DFT results

1. loss of one H atom from adsorbed NH2NH to the Rh(100) surface, leaving NH2N* and H*: rev-vdW-DF2 (remark: this method missed its lab check) E_a from the adsorbed reactant 1.06 eV
2. SiCl2CH2CHCH2* → SiClCH2CHCH2* + Cl* on the Ni/Si-terminated NiSi(010) surface (lattice parameters b < a < c): RPBE//rev-vdW-DF2 E_a from the adsorbed reactant 0.25 eV
3. reaction Ti(N(CH3)2)Cl* → Ti(N(CH3)2)* + Cl* on Si/Ti-terminated C54-TiSi2(131) (axes a < b < c): RPBE//rev-vdW-DF2 (remark: the saddle has no imaginary mode on a rigid slab) E_a from the adsorbed reactant 1.37 eV
4. CH3CH2I* dissociation to C2H5* + I* on CH2CHCH2/Ir(111) with 2.9 CH2CHCH2 species/nm², 1.03 nm² surface supercell: optB88-vdW//rev-vdW-DF2 (remark: the same calculation in rev-vdW-DF2 missed its lab check on clean surfaces' barriers; the program warned about an electronic state; the layer rearranges into a higher form than its reference, and a lower one may exist) E_a from the adsorbed reactant 0.61 eV, reverse activation barrier from the separately adsorbed products 1.75 eV, transition-state energy relative to that on the clean surface, both referenced to the gas phase 0.71 eV
5. loss of one H atom from adsorbed (CH3)3CNH2 to the Co(0001) surface, leaving CH3C(CH2)(CH3)NH2* and H*: optB88-vdW//rev-vdW-DF2 (remark: the same calculation in rev-vdW-DF2 missed its lab check) E_a from the adsorbed reactant 0.94 eV, transition-state energy relative to the gas-phase reactant -0.27 eV
6. the reaction Mo(CH3C(CH2)(CH3)N)((CH3)3CN)* → Mo((CH3)3CN)* + CH3C(CH2)(CH3)N* on Mo/Si-terminated tetragonal MoSi2(110): optB88-vdW//rev-vdW-DF2 (remark: the same calculation in rev-vdW-DF2 missed its lab check) E_a from the adsorbed reactant 1.55 eV
7. Mo((CH3)3CN)2Cl2(ads) → Mo((CH3)3CN)Cl2(ads) + (CH3)3CN(ads) on the Mo(110) surface precovered with 24.0 B atoms per nm², 1.75 nm² surface supercell: rev-vdW-DF2 (remark: this method missed its lab check on clean surfaces' barriers; an adsorbed state may be short-lived; the barrier may be far too high, as the path may not begin at the reactant's lowest pose; the search may have missed a lower arrangement of the layer) E_a from the adsorbed reactant 2.33 eV
8. AlI3* → AlI2* + I* step on Al/Ni-terminated NiAl(110) carrying 2.4 preadsorbed acetylacetonate (acac) ligands per nm², 1.64 nm² cell, acac: acetylacetonate: rev-vdW-DF2 (remark: this method missed its lab check on clean surfaces' barriers; it may split as it lands; the saddle has no imaginary mode on a rigid slab; DFT didn't follow the whole path) E_a from the adsorbed reactant 0.05 eV
9. the reaction HCOOH* → HCOO* + H* on Ru(10-15) precovered with 1.8 PhEt per nm², 1.69 nm² cell, PhEt: ethylbenzene: optB88-vdW//rev-vdW-DF2 (remark: the same calculation in rev-vdW-DF2 missed its lab check on clean surfaces' barriers; an adsorbed state may be short-lived) E_a from the adsorbed reactant 0.58 eV
10. SiH3CH3(a) → SiH2CH3(a) + H(a) on Si-terminated Mo3Si(110) predosed to a coverage of 17.7 F atoms/nm², 1.35 nm² surface supercell: RPBE//rev-vdW-DF2 (remark: the surface itself rearranges; the layer rearranges into a higher form than its reference, and a lower one may exist; the reactant is unbound in this method, so this means little) E_a from the adsorbed reactant 3.15 eV
11. the reaction Ti(CH3)Cl3* → Ti(CH2)Cl3* + H* on Si/Ti-terminated Ti5Si3(0001): optB88-vdW//rev-vdW-DF2 (remark: the same calculation in rev-vdW-DF2 missed its lab check; the program warned about an electronic state; it probably has a faster way to split) E_a from the adsorbed reactant 0.49 eV, transition-state energy relative to the gas-phase reactant -2.34 eV
12. decomposition of adsorbed TaF5 to adsorbed TaF4 and adsorbed F on silicon-terminated TaSi2(10-12) with 15.7 preadsorbed silicon atoms per square nanometer, 1.53 nm² surface supercell: optB88-vdW//rev-vdW-DF2 (remark: the same calculation in rev-vdW-DF2 missed its lab check on clean surfaces' barriers; the surface itself rearranges; the layer rearranges into a lower form than its reference; an adsorbed state may be short-lived; the layer has a lower arrangement that the search missed; the layer is metastable; the top lies below the separated reactants or products) E_a from the adsorbed reactant -0.04 eV
13. cleavage of hydrogen from surface-bound AlHF, with AlF and H both staying adsorbed, on Ni2Al3(10-11) terminated by aluminum: r2SCAN+rVV10//rev-vdW-DF2 (remark: the same calculation in rev-vdW-DF2 missed its lab check) E_a from the adsorbed reactant 0.43 eV
14. decomposition of WBr5* to WBr4* + Br* over silicon-terminated tetragonal WSi2(112) with preadsorbed iodine (5.6 atoms/nm²), 1.24 nm² surface supercell: r2SCAN+rVV10//rev-vdW-DF2 (remark: the same calculation in rev-vdW-DF2 missed its lab check on clean surfaces' barriers; the surface itself rearranges; the layer has a lower arrangement that the search missed; the layer rearranges into a higher form than its reference, and a lower one may exist; may include a further rebuilding of the surface) E_a from the adsorbed reactant 0.23 eV
15. reaction cyclo[CH2CH2CH2CH2CH]* → cyclo[CH2CH2CH2CHCH]* + H* on Si-terminated Mo5Si3(110): r2SCAN+rVV10//rev-vdW-DF2 (remark: the same calculation in rev-vdW-DF2 missed its lab check) E_a from the adsorbed reactant 0.99 eV
16. reaction Hf(CpH)Cl* → Hf(CpH)* + Cl* on Hf/N-terminated HfN(100): rev-vdW-DF2 (remark: this method missed its lab check) E_a from the adsorbed reactant 0.91 eV
17. the reaction ZrCpCl3* → ZrCpCl2* + Cl* on Si-terminated ZrSi2(021) (axes c < a < b): optB88-vdW//rev-vdW-DF2 (remark: the same calculation in rev-vdW-DF2 missed its lab check; the barrier may be too low, as DFT didn't follow the whole path) E_a from the adsorbed reactant 0.16 eV, transition-state energy relative to the gas-phase reactant -1.44 eV
18. the reaction Cu(P(CH3)3)(Cp)* → Cu(Cp)* + P(CH3)3* on Al-terminated θ-CuAl2(001) precovered with 2.7 CH3CH(CH2)CH3 per nm², 1.83 nm² cell: RPBE//rev-vdW-DF2 (remark: the surface itself rearranges; a bond is so stretched that an adsorbate may be little more than its pieces; the layer rearranges into a higher form than its reference, and a lower one may exist; the search may have missed a lower arrangement of the layer; the reactant is unbound in this method, so this means little) E_a from the adsorbed reactant 0.46 eV
19. the reaction Al(C2H5)(MeCp)* → Al(MeCp)* + C2H5* on Al-terminated D023-ZrAl3(110): optB88-vdW//rev-vdW-DF2 (remark: the same calculation in rev-vdW-DF2 missed its lab check) E_a from the adsorbed reactant 0.13 eV
20. SiHCl3* → SiHCl2* + Cl* on the Si-terminated CoSi2(111) surface with 6.3 CH2CHCH2/nm² preadsorbed, 1.12 nm² surface supercell: RPBE//rev-vdW-DF2 (remark: the surface itself rearranges; the search may have missed a lower arrangement of the layer; the barrier may be too low, as DFT didn't follow the whole path; the reactant is unbound in this method, so this means little) E_a from the adsorbed reactant 4.50 eV
21. decomposition of adsorbed Ru(CH3CH(CH2)CH3)F4 to adsorbed RuF4 and CH3CH(CH2)CH3 species on the Al/Ru-terminated (110) surface of RuAl: rev-vdW-DF2 (remark: this method missed its lab check) E_a from the adsorbed reactant 1.55 eV
22. the reaction CH3CH2CH2CH2* → CH3CH2CH2CH* + H* on Si-terminated HfSi(210) (axes b < c < a): r2SCAN+rVV10//rev-vdW-DF2 (remark: the same calculation in rev-vdW-DF2 missed its lab check) E_a from the adsorbed reactant 0.79 eV
23. TaF5(a) → TaF4(a) + F(a) on Al-terminated Al3Ta(110) predosed to a coverage of 17.9 Ta atoms/nm², 1.4 nm² surface supercell: RPBE//rev-vdW-DF2 (remark: an adsorbed state may be short-lived; it may split as it lands) E_a from the adsorbed reactant 0.11 eV
24. reaction Ni(CH2CHCH2)(Cp)* → Ni(cyclo[CCHCHCHCH])(CH2CHCH2)* + H* on Ni-terminated δ-Ni2Si(100) (axes b < a < c) precovered with 3.8 Cl per nm², 1.05 nm² surface supercell: rev-vdW-DF2 (remark: this method missed its lab check on clean surfaces' barriers; the layer rearranges into a higher form than its reference, and a lower one may exist) E_a from the adsorbed reactant 1.30 eV, transition-state energy relative to the gas-phase reactant -1.03 eV